Task: estimate the DFT-LDA result for the orthorhombic NiGe (010) surface (#62) (6.9 Å slab).
Answer: density of states within about 0.4 eV of the Fermi energy 0.521 states/eV per atom

Q: What does vdW-DF-cx give for Heusler TiRu$_{2}$Al (#225) (remark: doubtful)?
A: The density of states within about 0.4 eV of the Fermi energy is 0.728 states/eV per atom.

Task: estimate the r2SCAN meta-GGA result for Ti$_{2}$CN (#166).
Answer: density of states within about 0.4 eV of the Fermi energy 0.308 states/eV per atom

Q: What does r2SCAN+rVV10 give for a neutral copper interstitial ($\mathrm{Cu_{i}}$) in Sn$_{3}$Ge$_{5}$ (#38) (cell size N$_{atoms}$ = 32)?
A: The density of states within about 0.4 eV of the Fermi energy is 0.134 states/eV per atom.

Q: What does revTPSS give for HfTaZr$_{2}$Ti$_{4}$Si$_{8}$ (#8)?
A: The density of states within about 0.4 eV of the Fermi energy is 0.361 states/eV per atom.

Q: What does AM05 give for a substitutional cobalt impurity at the iron site ($\mathrm{Co_{Fe}}$) in FePtNi$_{6}$ (#225) (sublattice concentration 1/4)?
A: The density of states within about 0.4 eV of the Fermi energy is 1.252 states/eV per atom, the spin polarization near the Fermi level is -59.34 %, the cell spin magnetic moment is 27.27 Bohr magnetons and the highest spin moment of any atom is 2.958 Bohr magnetons.

Task: estimate the DFT (PBEsol) result for the neutral tantalum vacancy ($\mathrm{V_{Ta}}$) in TaNb$_{3}$N$_{4}$ (#25) (cell size N$_{atoms}$ = 32).
Answer: density of states within about 0.4 eV of the Fermi energy 0.259 states/eV per atom

Task: estimate the r2SCAN meta-GGA result for YB$_{6}$ (#221).
Answer: density of states within about 0.4 eV of the Fermi energy 0.117 states/eV per atom

Q: What does r2SCAN meta-GGA give for Hf2SSe2Te (P3m1) (remark: doubtful)?
A: The density of states within about 0.4 eV of the Fermi energy is 0.123 states/eV per atom.

Task: estimate the DFT (PBE) result for MoVTe$_{4}$ (#187).
Answer: density of states within about 0.4 eV of the Fermi energy 0.333 states/eV per atom, spin polarization near the Fermi level -18.07 % and highest spin moment of any atom 0.879 Bohr magnetons

Task: estimate the DFT-LDA result for HfMn$_{3}$Fe$_{3}$Ge$_{6}$ (#3).
Answer: density of states within about 0.4 eV of the Fermi energy 0.803 states/eV per atom, spin polarization near the Fermi level -25.06 % and highest spin moment of any atom 1.638 Bohr magnetons

Q: What does r2SCAN meta-GGA give for a neutral Te vacancy in HfTe2 (P-3m1) (27-atom cell)?
A: The density of states within about 0.4 eV of the Fermi energy is 0.330 states/eV per atom.

In experiments on Co (phase not stated), the ordered moment is 1.71 μB (for Co, net of 3d and 4s parts, neutron diffraction).
Task: estimate the WC result for dhcp Co.
Answer: density of states within about 0.4 eV of the Fermi energy 1.008 states/eV per atom, spin polarization near the Fermi level -55.63 % and highest spin moment of any atom 1.616 Bohr magnetons

Q: What does r2SCAN meta-GGA give for Ti substituting for Zr in C15 ZrV2 (Fd-3m) (12.5% Ti) (remark: doubtful)?
A: The density of states within about 0.4 eV of the Fermi energy is 1.760 states/eV per atom.

Task: estimate the DFT (PBE) result for η2-AlCu (C2/m).
Answer: density of states within about 0.4 eV of the Fermi energy 0.202 states/eV per atom

Task: estimate the r2SCAN meta-GGA result for a substitutional hafnium impurity at the niobium site ($\mathrm{Hf_{Nb}}$) (3-fold site) in Nb$_{4}$C$_{3}$Si (#194) (dopant: Hf, 4.17%).
Answer: density of states within about 0.4 eV of the Fermi energy 0.388 states/eV per atom

Q: What does revPBE give for Ga$_{4}$AsBi$_{3}$ (#38)?
A: The density of states within about 0.4 eV of the Fermi energy is 0.142 states/eV per atom.

Q: What does SCAN give for TaWCN (Pmm2)?
A: The density of states within about 0.4 eV of the Fermi energy is 0.087 states/eV per atom.

Q: What does r2SCAN meta-GGA give for a substitutional magnesium impurity at the silver site ($\mathrm{Mg_{Ag}}$) (site 3 of 3) in Ag$_{3}$Sb (#25) (dopant: Mg, 8.33%)?
A: The density of states within about 0.4 eV of the Fermi energy is 0.296 states/eV per atom.

Task: estimate the r2SCAN meta-GGA result for TaNbAl$_{6}$ (#65) (-0.75% biaxial strain in the (010) plane, {001} in the parent tetragonal cell).
Answer: density of states within about 0.4 eV of the Fermi energy 0.137 states/eV per atom

Task: estimate the DFT-LDA result for Mo$_{4}$IrPt$_{3}$ (#25) (remark: doubtful: the average over energy may be far from the value at the Fermi level itself, and can even change the other way).
Answer: density of states within about 0.4 eV of the Fermi energy 0.614 states/eV per atom

Q: What does TPSS give for the neutral zirconium vacancy ($\mathrm{V_{Zr}}$) in HfZrGe$_{2}$S$_{2}$ (#99) (cell size N$_{atoms}$ = 24)?
A: The density of states within about 0.4 eV of the Fermi energy is 0.214 states/eV per atom.

Q: What does DFT (PBE) give for a substitutional antimony impurity at the lead site ($\mathrm{Sb_{Pb}}$) (site 1 of 3) in PbGe (#156) (sublattice concentration 1/12)?
A: The density of states within about 0.4 eV of the Fermi energy is 0.441 states/eV per atom.

Task: estimate the r2SCAN+SOC result for the neutral hafnium vacancy ($\mathrm{V_{Hf}}$) in HfMoN$_{2}$ (#156) (cell size N$_{atoms}$ = 36).
Answer: density of states within about 0.4 eV of the Fermi energy 0.470 states/eV per atom